Relaxed structures from a DFT study of Ru at the coincidence interface of Rh(111) with Ta-terminated WC-type TaN(0001)

They can include metastable forms and reference structures, such as a clean host or a free molecule. Learned potentials proposed many of the starting structures, and made any amorphous part.

A periodic cell (N39Rh95RuTa52), relaxed in r2SCAN with the first 42 atoms held:
187
Lattice="10.7495 0 0 -5.3747 9.3093 0 -5.3747 3.1031 24.1894" pbc="T T T"
Rh 2.995 0.157 0.047
Rh 0.379 0.377 0.047
Rh -3.879 7.311 0.047
N 0.799 2.875 20.367
N 3.673 3.554 20.371
N -4.192 4.278 20.402
N -1.276 5.026 20.371
N 1.623 5.718 20.35
N -6.252 6.426 20.367
N -3.349 7.147 20.393
N -0.427 7.853 20.367
N 2.473 8.575 20.371
N -5.403 9.31 20.393
N -2.502 10.007 20.393
N 0.404 10.711 20.402
N -7.465 11.475 20.402
Ta 0.372 4.586 21.834
Ta 3.23 5.201 21.834
Ta 1.268 7.368 21.834
Ta -3.751 8.821 21.839
Ta 5.277 3.033 21.867
Ta -2.529 3.896 21.867
Ta -4.65 5.93 21.858
Ta -1.665 6.715 21.858
Ta -6.618 8.068 21.858
Ta -0.798 9.489 21.858
Ta -8.628 10.225 21.867
Ta -5.806 11.045 21.858
Ta -2.97 11.681 21.858
Rh 0.361 3.271 24.041
Rh 3.103 3.512 24.026
Rh -1.027 5.54 24.026
Rh 1.623 5.718 23.971
Rh -6.376 5.848 24.041
Rh 0.135 8.035 24.041
Rh -7.955 8.103 24.026
Rh -5.049 8.054 24.039
Rh -2.438 8.081 24.039
Rh -3.767 10.329 24.039
Rh -3.614 5.725 24.094
Rh -6.501 10.251 24.094
Rh -1.139 10.488 24.094
Rh 5.683 1.817 2.133
Rh 8.349 1.878 2.13
Rh 4.306 4.124 2.134
Rh -1.1 4.194 2.13
Rh 1.635 4.166 2.123
Rh 6.964 4.155 2.135
Rh 0.273 6.487 2.122
Rh 2.964 6.506 2.123
Rh 1.665 8.84 2.134
Rh 3.002 1.797 2.171
Rh 0.286 1.898 2.174
Rh -2.463 6.488 2.17
Rh 5.601 6.474 2.178
Rh -3.751 8.823 2.245
Rh -1.019 8.787 2.179
Rh 4.332 8.876 2.171
Rh -1.058 1.084 4.347
Rh 4.321 1.052 4.348
Rh 7.013 1.06 4.319
Rh -2.408 3.408 4.325
Rh 0.284 3.415 4.337
Rh 2.958 3.392 4.338
Rh 5.642 3.383 4.325
Rh -3.768 5.718 4.347
Rh -1.059 5.724 4.332
Rh 1.621 5.721 4.324
Rh 4.287 5.712 4.338
Rh 0.297 8.033 4.339
Rh 2.969 8.043 4.338
Rh 1.624 1.078 4.372
Rh -5.106 8.046 4.377
Rh -2.4 8.04 4.377
Rh -1.07 2.615 6.516
Rh 1.604 2.631 6.544
Rh 4.292 2.639 6.511
Rh 6.995 2.615 6.489
Rh 5.659 4.943 6.516
Rh -2.385 4.955 6.512
Rh 0.286 4.953 6.549
Rh -3.747 7.267 6.536
Rh 1.625 7.263 6.55
Rh 4.303 7.251 6.545
Rh -5.105 9.592 6.539
Rh 0.269 9.6 6.528
Rh 2.956 9.577 6.513
Rh 2.955 4.949 6.552
Rh -1.043 7.288 6.553
Rh -2.403 9.605 6.555
Rh 0.251 1.798 8.734
Rh 2.933 1.848 8.712
Rh 8.321 1.788 8.659
Rh 5.603 1.87 8.661
Rh -1.04 4.146 8.71
Rh 4.32 4.207 8.71
Rh 7.05 4.183 8.659
Rh -5.044 6.497 8.733
Rh -2.37 6.534 8.715
Rh -3.743 8.825 8.722
Rh 1.565 8.818 8.719
Rh 4.308 8.784 8.715
Ru -1.098 8.87 8.719
Rh 1.623 4.167 8.766
Rh 0.265 6.508 8.767
Rh 2.963 6.505 8.766
Rh -2.365 3.289 10.818
Rh 5.726 3.49 10.824
Rh 1.507 10.403 10.833
Rh 0.349 3.314 11.021
Rh 3.06 3.521 11.027
Rh -0.995 5.577 11.036
Rh -3.606 5.694 10.963
Rh 4.341 5.825 11.021
Rh -5.058 8.023 11.01
Rh 0.179 8.035 11.007
Rh -2.405 8.088 10.994
Rh 2.806 8.068 11.032
Rh -6.538 10.268 10.966
Rh -3.791 10.358 11.017
Rh -1.11 10.512 10.953
Rh 1.625 5.723 11.117
Ta -0.433 1.732 13.205
Ta 2.409 2.37 13.207
Ta 5.287 3.033 13.197
Ta -2.53 3.892 13.196
Ta 0.37 4.586 13.244
Ta 3.236 5.196 13.244
Ta -4.643 5.929 13.204
Ta -1.671 6.717 13.207
Ta 1.271 7.372 13.244
Ta -6.614 8.069 13.208
Ta -3.754 8.824 13.204
Ta -0.802 9.492 13.202
Ta 2.12 10.227 13.2
N -2.086 2.162 14.667
N 0.802 2.873 14.698
N 3.677 3.553 14.697
N -4.19 4.282 14.666
N -1.276 5.024 14.696
N 1.625 5.719 14.72
N 4.5 6.427 14.699
N -3.349 7.148 14.665
N -0.428 7.854 14.698
N 2.473 8.575 14.697
N -5.4 9.309 14.666
N -2.503 10.006 14.665
N 0.402 10.708 14.665
Ta 2.454 2.37 16.095
Ta 5.345 3.083 16.089
Ta -2.517 3.813 16.089
Ta 0.38 4.528 16.107
Ta 3.277 5.235 16.106
Ta -4.586 5.954 16.092
Ta -1.69 6.674 16.094
Ta 1.216 7.39 16.106
Ta -6.641 8.11 16.095
Ta -3.75 8.821 16.086
Ta -0.849 9.531 16.091
Ta 2.046 10.257 16.09
Ta -5.816 10.978 16.092
N 0.798 2.853 17.533
N 3.695 3.558 17.533
N -4.17 4.282 17.533
N -1.282 5.005 17.533
N 1.624 5.718 17.535
N -6.23 6.435 17.533
N -3.344 7.15 17.53
N -0.444 7.867 17.533
N 2.459 8.591 17.534
N -5.402 9.304 17.531
N -2.507 10.009 17.53
N 0.39 10.727 17.533
N -7.472 11.454 17.533
Ta 5.344 3.083 18.977
Ta -2.519 3.814 18.977
Ta 0.379 4.529 18.964
Ta 3.276 5.235 18.964
Ta -4.587 5.953 18.972
Ta -1.69 6.674 18.97
Ta 1.216 7.39 18.964
Ta -6.641 8.11 18.97
Ta -3.751 8.821 18.971
Ta -0.85 9.531 18.972
Ta -8.704 10.257 18.977
Ta -5.817 10.979 18.972
Ta -2.922 11.679 18.97

A periodic cell (N39Rh95RuTa52), relaxed in r2SCAN with the first 42 atoms held:
187
Lattice="10.7495 0 0 -5.3747 9.3093 0 -5.3747 3.1031 24.1894" pbc="T T T"
Rh 2.995 0.157 0.047
Rh 0.379 0.377 0.047
Rh -3.879 7.311 0.047
N 0.799 2.875 20.367
N 3.673 3.554 20.371
N -4.192 4.278 20.402
N -1.276 5.026 20.371
N 1.623 5.718 20.35
N -6.252 6.426 20.367
N -3.349 7.147 20.393
N -0.427 7.853 20.367
N 2.473 8.575 20.371
N -5.403 9.31 20.393
N -2.502 10.007 20.393
N 0.404 10.711 20.402
N -7.465 11.475 20.402
Ta 0.372 4.586 21.834
Ta 3.23 5.201 21.834
Ta 1.268 7.368 21.834
Ta -3.751 8.821 21.839
Ta 5.277 3.033 21.867
Ta -2.529 3.896 21.867
Ta -4.65 5.93 21.858
Ta -1.665 6.715 21.858
Ta -6.618 8.068 21.858
Ta -0.798 9.489 21.858
Ta -8.628 10.225 21.867
Ta -5.806 11.045 21.858
Ta -2.97 11.681 21.858
Rh 0.361 3.271 24.041
Rh 3.103 3.512 24.026
Rh -1.027 5.54 24.026
Rh 1.623 5.718 23.971
Rh -6.376 5.848 24.041
Rh 0.135 8.035 24.041
Rh -7.955 8.103 24.026
Rh -5.049 8.054 24.039
Rh -2.438 8.081 24.039
Rh -3.767 10.329 24.039
Rh -3.614 5.725 24.094
Rh -6.501 10.251 24.094
Rh -1.139 10.488 24.094
Rh 5.686 1.819 2.133
Rh 8.351 1.879 2.134
Rh 4.309 4.125 2.133
Rh -1.097 4.196 2.134
Rh 1.638 4.168 2.122
Rh 6.966 4.156 2.134
Rh 0.276 6.488 2.123
Rh 2.966 6.507 2.123
Rh 1.667 8.842 2.133
Rh 3.005 1.799 2.171
Rh 0.291 1.899 2.174
Rh -2.461 6.488 2.171
Rh 5.604 6.475 2.18
Rh -3.75 8.825 2.241
Rh -1.017 8.789 2.179
Rh 4.334 8.877 2.167
Rh -1.054 1.085 4.346
Rh 4.324 1.052 4.348
Rh 7.015 1.06 4.325
Rh -2.403 3.41 4.326
Rh 0.287 3.416 4.33
Rh 2.961 3.395 4.338
Rh 5.644 3.387 4.326
Rh -3.765 5.721 4.348
Rh -1.055 5.729 4.34
Rh 1.626 5.722 4.325
Rh 4.29 5.715 4.339
Rh 0.302 8.034 4.34
Rh 2.975 8.045 4.331
Rh 1.628 1.078 4.376
Rh -5.103 8.047 4.377
Rh -2.398 8.042 4.371
Rh -1.063 2.618 6.515
Rh 1.607 2.638 6.544
Rh 4.294 2.636 6.515
Rh 7.002 2.619 6.488
Rh 2.964 4.95 6.549
Rh 5.661 4.949 6.517
Rh -2.386 4.953 6.509
Rh -3.736 7.272 6.541
Rh 4.306 7.252 6.545
Rh -5.102 9.595 6.54
Rh -2.408 9.613 6.54
Rh 0.282 9.611 6.514
Rh 2.963 9.576 6.512
Rh 0.293 4.959 6.559
Rh -1.03 7.279 6.558
Rh 1.622 7.262 6.561
Rh 0.254 1.805 8.733
Rh 8.327 1.793 8.657
Rh 2.932 1.865 8.716
Rh 5.617 1.887 8.658
Rh -3.693 4.187 8.659
Rh -1.028 4.16 8.711
Rh 4.323 4.212 8.714
Rh -5.042 6.5 8.735
Rh -2.355 6.522 8.719
Ru 0.271 6.503 8.746
Rh -3.749 8.826 8.722
Rh 1.576 8.805 8.718
Rh 4.313 8.787 8.714
Rh -1.083 8.862 8.732
Rh 1.623 4.188 8.769
Rh 2.956 6.509 8.771
Rh -2.356 3.295 10.819
Rh 5.735 3.494 10.828
Rh 1.516 10.405 10.82
Rh 0.355 3.316 11.028
Rh 3.066 3.525 11.033
Rh -0.989 5.588 11.008
Rh -3.6 5.698 10.967
Rh 4.345 5.827 11.022
Rh -5.057 8.027 11.012
Rh 0.192 8.039 10.997
Rh -2.396 8.097 11.019
Rh 2.816 8.074 11.038
Rh -6.532 10.275 10.962
Rh -3.785 10.361 11.012
Rh -1.101 10.517 10.964
Rh 1.63 5.725 11.106
Ta -0.435 1.729 13.205
Ta 2.404 2.369 13.208
Ta 5.281 3.031 13.198
Ta -2.536 3.884 13.197
Ta 0.366 4.585 13.242
Ta 3.234 5.196 13.244
Ta -4.644 5.925 13.205
Ta -1.673 6.712 13.205
Ta 1.266 7.371 13.242
Ta -6.615 8.068 13.21
Ta -3.753 8.821 13.206
Ta -0.807 9.492 13.204
Ta 2.115 10.224 13.196
N -2.089 2.159 14.666
N 0.799 2.873 14.698
N 3.674 3.552 14.698
N -4.193 4.28 14.667
N -1.278 5.021 14.696
N 1.622 5.718 14.72
N 4.498 6.426 14.699
N -3.35 7.146 14.664
N -0.431 7.851 14.697
N 2.471 8.574 14.696
N -5.402 9.308 14.667
N -2.505 10.005 14.666
N 0.398 10.707 14.666
Ta 2.451 2.369 16.095
Ta 5.343 3.082 16.09
Ta -2.519 3.812 16.089
Ta 0.378 4.527 16.106
Ta 3.275 5.234 16.106
Ta -4.588 5.952 16.092
Ta -1.692 6.672 16.093
Ta 1.214 7.389 16.106
Ta -6.643 8.109 16.095
Ta -3.752 8.82 16.087
Ta -0.852 9.53 16.092
Ta 2.044 10.255 16.089
Ta -5.818 10.977 16.092
N 0.796 2.852 17.533
N 3.693 3.557 17.534
N -4.171 4.281 17.533
N -1.283 5.004 17.533
N 1.622 5.717 17.535
N -6.232 6.434 17.533
N -3.345 7.149 17.53
N -0.446 7.866 17.532
N 2.458 8.59 17.533
N -5.403 9.304 17.531
N -2.508 10.009 17.531
N 0.389 10.726 17.533
N -7.473 11.453 17.533
Ta 5.343 3.082 18.977
Ta -2.519 3.813 18.977
Ta 0.378 4.528 18.964
Ta 3.275 5.234 18.964
Ta -4.587 5.953 18.972
Ta -1.691 6.674 18.97
Ta 1.215 7.39 18.964
Ta -6.642 8.109 18.97
Ta -3.752 8.821 18.971
Ta -0.851 9.531 18.972
Ta -8.705 10.257 18.977
Ta -5.817 10.978 18.972
Ta -2.923 11.679 18.97

A periodic cell (N39Rh95RuTa52), relaxed in r2SCAN with the first 42 atoms held:
187
Lattice="10.7495 0 0 -5.3747 9.3093 0 -5.3747 3.1031 24.1894" pbc="T T T"
Rh 2.995 0.157 0.047
Rh 0.379 0.377 0.047
Rh -3.879 7.311 0.047
N 0.799 2.875 20.367
N 3.673 3.554 20.371
N -4.192 4.278 20.402
N -1.276 5.026 20.371
N 1.623 5.718 20.35
N -6.252 6.426 20.367
N -3.349 7.147 20.393
N -0.427 7.853 20.367
N 2.473 8.575 20.371
N -5.403 9.31 20.393
N -2.502 10.007 20.393
N 0.404 10.711 20.402
N -7.465 11.475 20.402
Ta 0.372 4.586 21.834
Ta 3.23 5.201 21.834
Ta 1.268 7.368 21.834
Ta -3.751 8.821 21.839
Ta 5.277 3.033 21.867
Ta -2.529 3.896 21.867
Ta -4.65 5.93 21.858
Ta -1.665 6.715 21.858
Ta -6.618 8.068 21.858
Ta -0.798 9.489 21.858
Ta -8.628 10.225 21.867
Ta -5.806 11.045 21.858
Ta -2.97 11.681 21.858
Rh 0.361 3.271 24.041
Rh 3.103 3.512 24.026
Rh -1.027 5.54 24.026
Rh 1.623 5.718 23.971
Rh -6.376 5.848 24.041
Rh 0.135 8.035 24.041
Rh -7.955 8.103 24.026
Rh -5.049 8.054 24.039
Rh -2.438 8.081 24.039
Rh -3.767 10.329 24.039
Rh -3.614 5.725 24.094
Rh -6.501 10.251 24.094
Rh -1.139 10.488 24.094
Rh 5.684 1.817 2.134
Rh 8.349 1.876 2.135
Rh 4.307 4.123 2.133
Rh -1.101 4.194 2.131
Rh 1.636 4.165 2.123
Rh 6.965 4.154 2.13
Rh 0.274 6.486 2.123
Rh 2.964 6.505 2.123
Rh 1.666 8.839 2.133
Rh 3.003 1.796 2.17
Rh 0.289 1.896 2.178
Rh -2.463 6.484 2.166
Rh 5.602 6.474 2.18
Rh -3.751 8.823 2.244
Rh -1.018 8.787 2.179
Rh 4.332 8.874 2.17
Rh -1.057 1.083 4.347
Rh 4.321 1.052 4.348
Rh 7.011 1.059 4.325
Rh -2.408 3.409 4.325
Rh 0.284 3.417 4.332
Rh 2.959 3.392 4.339
Rh 5.645 3.385 4.319
Rh -3.767 5.717 4.347
Rh -1.059 5.726 4.338
Rh 1.623 5.718 4.324
Rh 4.289 5.71 4.339
Rh 0.297 8.032 4.338
Rh 2.971 8.04 4.338
Rh 1.626 1.077 4.377
Rh -5.104 8.044 4.377
Rh -2.399 8.037 4.37
Rh -1.065 2.614 6.513
Rh 4.285 2.63 6.524
Rh 6.996 2.617 6.487
Rh 0.289 4.948 6.548
Rh 5.657 4.941 6.515
Rh -2.386 4.951 6.513
Rh 2.957 4.953 6.549
Rh 4.307 7.248 6.545
Rh -3.74 7.271 6.54
Rh -1.044 7.283 6.543
Rh -5.109 9.588 6.536
Rh 0.283 9.602 6.514
Rh 2.961 9.577 6.514
Rh 1.612 2.627 6.56
Rh 1.622 7.262 6.551
Rh -2.41 9.621 6.554
Rh 0.269 1.799 8.736
Rh 8.327 1.787 8.659
Ru 2.932 1.853 8.693
Rh 5.603 1.881 8.662
Rh -1.036 4.139 8.71
Rh 4.312 4.193 8.712
Rh 7.051 4.179 8.658
Rh -2.374 6.521 8.714
Rh 5.705 6.493 8.734
Rh -3.743 8.836 8.722
Rh 1.582 8.815 8.713
Rh 4.316 8.784 8.714
Rh -1.095 8.879 8.737
Rh 1.633 4.15 8.768
Rh 0.274 6.493 8.766
Rh 2.968 6.502 8.766
Rh -2.365 3.286 10.821
Rh 5.728 3.491 10.831
Rh 1.508 10.396 10.823
Rh 0.347 3.314 11.029
Rh 3.054 3.52 11.018
Rh -0.997 5.579 11.028
Rh -3.607 5.694 10.961
Rh 4.34 5.823 11.021
Rh -5.059 8.024 11.012
Rh 0.179 8.033 11.02
Rh -2.401 8.091 11.018
Rh 2.809 8.067 11.031
Rh -6.535 10.268 10.964
Rh -3.786 10.362 10.999
Rh -1.105 10.518 10.955
Rh 1.625 5.72 11.117
Ta -0.436 1.733 13.205
Ta 2.405 2.369 13.207
Ta 5.283 3.033 13.199
Ta -2.532 3.891 13.197
Ta 0.368 4.587 13.245
Ta 3.235 5.197 13.244
Ta -4.644 5.928 13.203
Ta -1.671 6.715 13.208
Ta 1.271 7.373 13.244
Ta -6.615 8.071 13.208
Ta -3.751 8.822 13.205
Ta -0.802 9.492 13.204
Ta 2.116 10.228 13.198
N -2.087 2.162 14.666
N 0.8 2.874 14.699
N 3.676 3.553 14.698
N -4.191 4.282 14.666
N -1.277 5.024 14.697
N 1.624 5.719 14.721
N 4.5 6.428 14.698
N -3.35 7.149 14.664
N -0.428 7.854 14.698
N 2.473 8.576 14.697
N -5.401 9.309 14.666
N -2.504 10.006 14.665
N 0.4 10.709 14.667
Ta 2.453 2.371 16.094
Ta 5.344 3.083 16.09
Ta -2.518 3.813 16.089
Ta 0.379 4.529 16.107
Ta 3.276 5.235 16.107
Ta -4.587 5.954 16.092
Ta -1.691 6.674 16.095
Ta 1.215 7.391 16.107
Ta -6.641 8.11 16.095
Ta -3.751 8.821 16.086
Ta -0.851 9.531 16.092
Ta 2.045 10.257 16.09
Ta -5.817 10.978 16.092
N 0.797 2.853 17.533
N 3.694 3.558 17.534
N -4.171 4.282 17.533
N -1.283 5.005 17.534
N 1.623 5.718 17.535
N -6.231 6.435 17.533
N -3.344 7.15 17.53
N -0.445 7.867 17.533
N 2.459 8.591 17.534
N -5.402 9.305 17.531
N -2.507 10.01 17.53
N 0.389 10.727 17.533
N -7.473 11.454 17.533
Ta 5.344 3.083 18.977
Ta -2.519 3.814 18.977
Ta 0.379 4.529 18.964
Ta 3.275 5.235 18.964
Ta -4.587 5.953 18.972
Ta -1.691 6.674 18.97
Ta 1.216 7.39 18.964
Ta -6.641 8.11 18.97
Ta -3.752 8.821 18.971
Ta -0.85 9.531 18.972
Ta -8.704 10.258 18.977
Ta -5.817 10.979 18.972
Ta -2.923 11.679 18.97

A slab (N39Rh96RuTa52, net moment 2.4 μB), relaxed in r2SCAN with the first 42 atoms held:
188
Lattice="10.7495 0 0 -5.3747 9.3093 0 0 0 34.85" pbc="T T F"
N 0.803 2.876 13.643
N 3.677 3.555 13.647
N -1.272 5.027 13.647
N 1.627 5.719 13.626
N 4.501 6.427 13.643
N -0.423 7.855 13.643
N 2.477 8.576 13.647
N 10.725 0.002 13.669
N 2.876 0.699 13.669
N 5.783 1.403 13.678
N 8.663 2.167 13.678
N 6.561 4.279 13.678
N -3.345 7.148 13.669
Ta 4.581 0.181 15.133
Ta 7.5 0.917 15.143
Ta -0.427 1.738 15.133
Ta 2.408 2.373 15.134
Ta 5.281 3.034 15.143
Ta 8.224 3.897 15.143
Ta 0.376 4.587 15.11
Ta 3.234 5.202 15.11
Ta 6.103 5.931 15.133
Ta -1.661 6.716 15.134
Ta 1.272 7.369 15.11
Ta 4.135 8.069 15.134
Ta -3.747 8.822 15.115
Rh 1.627 5.719 17.247
Rh 1.612 1.021 17.314
Rh 0.365 3.272 17.317
Rh 3.107 3.513 17.302
Rh -1.023 5.542 17.302
Rh 4.377 5.85 17.317
Rh 0.139 8.036 17.317
Rh -2.434 8.082 17.314
Rh 2.798 8.104 17.302
Rh 5.704 8.055 17.314
Rh 9.627 0.943 17.37
Rh 4.24 1.18 17.37
Rh 7.139 5.726 17.37
Rh 6.875 1.106 17.512
Rh 8.373 3.261 17.512
Rh 5.757 3.482 17.512
Ru 5.35 9.299 4.682
Ta 4.554 0.237 6.504
Ta 7.431 0.943 6.496
Ta -0.442 1.658 6.48
Ta 2.445 2.365 6.494
Ta 5.349 3.093 6.504
Ta 8.219 3.834 6.505
Ta 0.387 4.544 6.504
Ta 3.271 5.21 6.499
Ta 6.17 5.972 6.495
Ta -1.665 6.664 6.507
Ta 1.196 7.383 6.504
Ta 4.112 8.107 6.478
Ta -3.75 8.825 6.48
N 2.885 0.718 7.972
N 5.768 1.42 7.959
N 8.637 2.149 7.973
N 0.812 2.866 7.972
N 3.69 3.566 7.956
N 6.587 4.293 7.959
N -1.272 5.011 7.97
N 1.621 5.713 7.966
N 4.524 6.415 7.97
N -3.331 7.135 7.974
N -0.432 7.866 7.969
N 2.439 8.59 7.972
N 5.349 9.301 7.963
Ta 4.523 0.228 9.37
Ta 7.418 0.948 9.37
Ta -0.44 1.665 9.37
Ta 2.455 2.374 9.366
Ta 5.348 3.092 9.369
Ta 8.24 3.811 9.371
Ta 0.384 4.524 9.367
Ta 3.28 5.24 9.363
Ta 6.172 5.958 9.368
Ta -1.683 6.677 9.371
Ta 1.218 7.391 9.367
Ta 4.107 8.105 9.368
Ta -3.745 8.822 9.371
N 2.871 0.704 10.811
N 5.766 1.422 10.811
N 8.655 2.144 10.813
N 0.801 2.854 10.806
N 3.696 3.564 10.803
N 6.584 4.286 10.811
N -1.274 5.005 10.808
N 1.627 5.718 10.799
N 4.52 6.434 10.805
N -3.338 7.151 10.812
N -0.439 7.868 10.807
N 2.458 8.588 10.806
N 5.349 9.303 10.807
Ta 4.528 0.224 12.25
Ta -0.439 1.67 12.248
Ta 2.456 2.373 12.246
Ta 0.384 4.53 12.236
Ta 3.279 5.237 12.235
Ta 6.167 5.955 12.25
Ta -1.685 6.675 12.247
Ta 1.219 7.391 12.236
Ta 4.111 8.11 12.244
Ta -3.748 8.822 12.248
Ta 7.423 0.949 12.255
Ta 5.347 3.086 12.254
Ta 8.236 3.815 12.256
Rh 0.273 0.275 19.592
Rh 2.963 0.3 19.591
Rh 5.6 0.264 19.639
Rh 8.287 0.276 19.634
Rh -1.014 2.578 19.64
Rh 1.665 2.634 19.6
Rh 4.331 2.67 19.633
Rh -2.367 4.898 19.634
Rh 0.311 4.918 19.601
Rh 2.973 4.98 19.601
Rh 5.664 5.003 19.64
Rh -1.065 7.224 19.6
Rh -3.735 7.268 19.591
Rh 1.589 7.255 19.601
Rh 4.274 7.295 19.6
Rh 7 2.614 19.703
Rh 0.298 1.823 21.802
Rh 2.974 1.841 21.802
Rh 5.643 1.84 21.829
Rh 8.345 1.826 21.829
Rh -1.046 4.144 21.812
Rh 1.639 4.162 21.798
Rh 4.319 4.19 21.811
Rh 7.006 4.173 21.83
Rh -2.408 6.485 21.803
Rh 0.269 6.48 21.798
Rh 2.961 6.507 21.798
Rh 5.657 6.515 21.802
Rh -3.752 8.819 21.791
Rh -1.086 8.81 21.802
Rh 1.596 8.814 21.811
Rh 4.304 8.823 21.802
Rh 1.627 1.059 24.012
Rh 4.305 1.053 24.01
Rh 6.995 1.056 24.012
Rh 9.694 1.059 24.01
Rh 0.288 3.387 24.007
Rh 2.969 3.389 24.004
Rh 5.652 3.392 24.013
Rh 8.346 3.388 24.013
Rh -1.064 5.713 24.005
Rh 1.623 5.715 23.997
Rh 4.307 5.723 24.007
Rh 6.995 5.723 24.01
Rh -2.411 8.04 24.011
Rh 0.275 8.036 24.007
Rh 2.964 8.043 24.004
Rh 5.653 8.046 24.011
Rh 0.278 0.285 26.193
Rh 2.963 0.282 26.193
Rh 5.65 0.282 26.187
Rh 8.34 0.284 26.186
Rh -1.066 2.611 26.187
Rh 1.623 2.611 26.189
Rh 4.306 2.61 26.186
Rh 6.995 2.612 26.186
Rh -2.412 4.941 26.186
Rh 0.277 4.938 26.186
Rh 2.963 4.94 26.186
Rh 5.65 4.941 26.187
Rh -3.757 7.268 26.193
Rh -1.07 7.264 26.189
Rh 1.618 7.265 26.186
Rh 4.306 7.269 26.189
Rh 0.281 1.837 28.344
Rh 2.97 1.834 28.345
Rh 5.655 1.834 28.341
Rh 8.343 1.836 28.341
Rh -1.064 4.162 28.34
Rh 1.626 4.163 28.339
Rh 4.311 4.163 28.34
Rh 6.997 4.163 28.341
Rh -2.41 6.489 28.344
Rh 0.279 6.488 28.339
Rh 2.966 6.491 28.339
Rh 5.652 6.49 28.344
Rh -3.752 8.818 28.348
Rh -1.063 8.815 28.344
Rh 1.623 8.817 28.34
Rh 4.31 8.819 28.345
